Computed values

Compound & Symmetry & System & Method & Remark & E$_f$ [eV atom⁻¹] & experiment \\
\hline
Fe$_3$Co$_2$Ni$_3$B$_4$ & Cm & - & r²SCAN & doubtful: it includes the strain energy of another functional's geometry & -0.2 & - \\
CaYSe2 & P4/mmm & - & MS2 & doubtful: it includes the strain energy of another functional's geometry & -2.0 & - \\
Rb$_4$NaAgLi$_2$Te$_4$ & I$\bar{4}$2m & - & HSE06 & - & -1.1 & - \\
CsKTl2Se4 & I422 & - & PET-MAD-S 1.6 (machine-learned potential) & - & -0.8 & - \\
Mg$_3$Y$_2$Au$_2$ & Cmmm & - & rMS-RPBEl & - & -0.5 & - \\
Zr4N3O & Cmmm & - & LDA & doubtful: it includes the strain energy of another functional's geometry & -2.4 & - \\
InSn2 & I4/mmm & - & WC & - & 0.0 & - \\
ordered Pb$_2$BiI$_{0.25}$Br$_{0.75}$ & R$\bar{3}$m & - & PET-MAD-S 1.6 (machine-learned potential) & - & -0.4 & - \\
Lu$_5$Sc$_3$C$_6$ & P1 & - & AM05 & doubtful: it includes the strain energy of another functional's geometry & -0.4 & - \\
Ba$_4$Sr$_4$Ca$_5$ & I4/m & - & r²SCAN & - & 0.0 & - \\
WMoVSe6 & Cm & sheet, 1 layer & rVV10 & - & -0.5 & - \\
monoclinic La$_2$SiO$_5$ & - & - & MACE-MPA-0 (machine-learned potential) & - & -3.5 & - \\
TaWMo$_3$S$_{10}$ & Cm & two-dimensional (2D) nanosheet, 1 ML & HSE06+D3(BJ) & doubtful: it includes the strain energy of another functional's geometry & -0.9 & - \\
ScZrIrAg & F$\bar{4}$3m & - & r²SCAN+SOC & - & -0.6 & - \\
BaLaCuS$_3$ & P2$_1$/m & - & AM05 & doubtful: it includes the strain energy of another functional's geometry & -1.7 & - \\
Au3Cu & Pmmn & - & PBEsol & - & 0.0 & Au3Cu (phase not stated): formation enthalpy = -16.1 kJ/mol (298 K) \\
CaMgLaAg & P4mm & - & r²SCAN & - & -0.2 & - \\
Al$_3$Ga$_3$PAs$_5$ & R3 & - & HSE06 & - & -0.6 & - \\
Ti$_4$C$_3$S & P6$_3$/mmc & - & r²SCAN & - & -1.2 & - \\
Y$_2$Sc$_2$BiTe$_3$ & Cmmm & - & PBEsol & - & -1.2 & - \\
AuSn$_5$P$_4$ & I4/mmm & - & PET-MAD-S 1.6 (machine-learned potential) & - & 0.0 & - \\
Cs$_2$AgAuCl$_2$Br$_4$ & I4/mmm & - & r²SCAN & - & -1.2 & - \\
Hf$_2$ZrCo & Cmc2$_1$ & - & OFR2 & doubtful: it includes the strain energy of another functional's geometry & -0.2 & - \\
K$_4$ThO$_4$ & C2/m & - & r²SCAN+D3(BJ) & doubtful: it includes the strain energy of another functional's geometry & -2.3 & - \\
LaAt$_3$ & Cmcm & - & HSE06+D3(BJ) & doubtful: it includes the strain energy of another functional's geometry & -1.8 & - \\
CdGeO$_3$ ilmenite & - & - & PBEsol & - & -1.5 & - \\
ordered Al$_{0.5}$In$_{1.5}$Cu & Fmm2 & - & LDA & doubtful: it includes the strain energy of another functional's geometry & 0.0 & - \\
Bi2VSbO8 & I-4 & - & TPSS & doubtful: it includes the strain energy of another functional's geometry & -1.6 & - \\
ordered CdSe$_{0.5}$Te$_{0.5}$ & Pmn2$_1$ & - & PET-MAD-S 1.6 (machine-learned potential) & - & -0.7 & - \\
GdY$_3$Sc$_4$O$_{12}$ & Pm & - & PBEsol & - & -3.6 & - \\
HfV$_2$MoO$_6$ & R3 & - & PBEsol & - & -2.4 & - \\
Ni8BC3 & P422 & - & BEEF-vdW & - & 0.3 & - \\